DFT results

1. melilite-type Ba₂CuGe₂O₇, phosphorus substituting for oxygen (P_O) (next to 2 Ge), site fraction 1/28: r2SCAN total magnetization of the cell 5 μB, largest on-site spin moment 0.683 μB
2. Ti₂WCo [No. 123], neutral vacancy on the titanium sublattice (V_Ti), 32 atoms per supercell: PBEsol (remark: doubtful) total magnetization of the cell 0.388 μB
3. TiSn₃SSe₇ [No. 156], scandium substituting for titanium (Sc_Ti), site fraction 1/4: LDA (remark: doubtful: the moment doesn't fit the electron count, so bands are partly filled on this k-mesh) total magnetization of the cell 0.556 μB, largest on-site spin moment 0.041 μB
4. ScCd₃InO₆ [No. 160], neutral vacancy on the scandium sublattice (V_Sc), 44 atoms per supercell: optB88-vdW total magnetization of the cell 2.998 μB, largest on-site spin moment 0.259 μB
5. CaSnN₂ [No. 122], carbon substituting for nitrogen (C_N), site fraction 1/16: rSCAN total magnetization of the cell 1 μB, largest on-site spin moment 0.368 μB
6. Ga2S3 [Cm], Zn substituting for Ga (site 4 of 4), 1 in 12: PBEsol (remark: doubtful) total magnetization of the cell 0.305 μB, largest on-site spin moment 0.048 μB
7. In₃Se₄ [No. 166], rhenium substituting for indium (Re_In) (3-fold site), site fraction 1/12: HSE06 (remark: doubtful: the k-mesh, or the interpolation on it, may be too coarse) total magnetization of the cell 2.6 μB, largest on-site spin moment 2.118 μB
8. chalcopyrite CuInS₂ [No. 122], selenium substituting for indium (Se_In), site fraction 1/8: r²SCAN+rVV10 total magnetization of the cell 0.998 μB, largest on-site spin moment 0.174 μB
9. LiAgGa₂S₄ [No. 82], neutral vacancy on the gallium sublattice (V_Ga) (site 2 of 2), 32 atoms per supercell: r2SCAN total magnetization of the cell 2.999 μB, largest on-site spin moment 0.320 μB
10. ScIn₆AlN₈ [No. 12], cadmium substituting for indium (Cd_In) (site 2 of 3), site fraction 1/12: r²SCAN+rVV10 (remark: doubtful) total magnetization of the cell 0.487 μB, largest on-site spin moment 0.081 μB
11. LiNbO3-type MgTiO₃, gallium substituting for titanium (Ga_Ti), site fraction 1/8: LDA total magnetization of the cell 1 μB, largest on-site spin moment 0.210 μB
12. AlB₂ [No. 191], chromium substituting for aluminum (Cr_Al), Cr doping level: 12.5%: LDA (remark: doubtful) total magnetization of the cell 0.819 μB, largest on-site spin moment 0.673 μB
13. Mg₂InSbN₄ [No. 31], sodium substituting for magnesium (Na_Mg), site fraction 1/16: PBEsol total magnetization of the cell 1 μB, largest on-site spin moment 0.172 μB
14. Ba₂LaTaO₆ [No. 12], cesium substituting for barium (Cs_Ba), site fraction 1/8: r²SCAN+rVV10 total magnetization of the cell 0.991 μB, largest on-site spin moment 0.063 μB
15. MgGd₃O [No. 166], copper substituting for magnesium (Cu_Mg), site fraction 1/6: HSE06 total magnetization of the cell 0.878 μB, largest on-site spin moment 7.135 μB
16. InGa3Al2N6 [P2], neutral N vacancy (next to 1 Al, 2 Ga and 1 In), 24-atom cell: PBEsol+D3(BJ) (remark: doubtful: the moment doesn't fit the electron count, so bands are partly filled on this k-mesh) total magnetization of the cell 0.778 μB, largest on-site spin moment 0.086 μB